Formula	Space group	Method	Net moment [μB per atom]
YCrMnSi2	I-4m2	r²SCAN	0.06